the study of a defect in DD-RSH-CAM (with r²SCAN+rVV10's lattice and size correction) run on trigonal Si2AsPCl2 (space group P3), S substitutional on Cl (S_Cl) finished: donor ionisation energy EC − ED calculated with DD-RSH-CAM = 2.63 eV, EA − E_VBM of the defect (DD-RSH-CAM) = 2.17 eV, depth of the deepest CTL from the closest band edge (DD-RSH-CAM functional) = 2.09 eV
the study of a defect in DD-RSH-CAM (on r²SCAN's structures) run on triclinic ScIn5GaAl5TeS17 (space group P1), Be substitutional on Al (Be_Al) finished: donor ionisation energy EC − ED calculated with DD-RSH-CAM = 2.55 eV, EA − E_VBM of the defect (DD-RSH-CAM) = 1.00 eV, depth of the deepest CTL from the closest band edge (DD-RSH-CAM functional) = 1.00 eV
the study of a defect in DD-RSH-CAM (with r²SCAN+rVV10's lattice and size correction) run on orthorhombic Cs2Ag2SiTe4 (space group Ibam), vacant Te site (Vac_Te) finished: donor ionisation energy EC − ED calculated with DD-RSH-CAM = 1.78 eV, DD-RSH-CAM energy separation between the deepest anion vacancy level and the nearer band edge = 0.70 eV
the study of a defect in DD-RSH-CAM (with r²SCAN's lattice and size correction) run on tetragonal Be2SeS (space group I-42d), P substitutional on S (P_S) finished: donor ionisation energy EC − ED calculated with DD-RSH-CAM = 3.66 eV, EA − E_VBM of the defect (DD-RSH-CAM) = 1.36 eV, depth of the deepest CTL from the closest band edge (DD-RSH-CAM functional) = 1.36 eV
the study of a defect in DD-RSH-CAM (with r²SCAN's lattice and size correction) run on monoclinic lead hexathiohypodiphosphate (Pb2P2S6) (space group P21/c), vacant S site (Vac_S) finished: donor ionisation energy EC − ED calculated with DD-RSH-CAM = 2.18 eV, distance of the deepest V_S defect level from a band edge, calculated with DD-RSH-CAM = 1.07 eV
a hydrogen-like model (on r²SCAN's band mass) run on triclinic TlIn6O9F3 (space group P1), vacant F site (Vac_F) (remark: a hydrogen-like estimate) finished: donor ionisation energy EC − ED calculated with DD-RSH-CAM = 0.01 eV, depth of the deepest CTL from the closest band edge (DD-RSH-CAM functional) = 0.01 eV
the study of a defect in DD-RSH-CAM (with r²SCAN's lattice and size correction) run on monoclinic Zn2Al2Se5 (space group P21), As substitutional on Se (As_Se) finished: donor ionisation energy EC − ED calculated with DD-RSH-CAM = 2.74 eV, EA − E_VBM of the defect (DD-RSH-CAM) = 0.98 eV, depth of the deepest CTL from the closest band edge (DD-RSH-CAM functional) = 0.98 eV
the study of a defect in DD-RSH-CAM (with r²SCAN's lattice and size correction) run on rhombohedral Li2Ca2MgSn2Te6 (space group R-3m), H interstitial (H_i) finished: donor ionisation energy EC − ED calculated with DD-RSH-CAM = 1.02 eV, EA − E_VBM of the defect (DD-RSH-CAM) = 0.34 eV, depth of the deepest CTL from the closest band edge (DD-RSH-CAM functional) = 0.34 eV, DD-RSH-CAM formation energy of H_i⁺ at the VBM referenced to H2 gas = 1.55 eV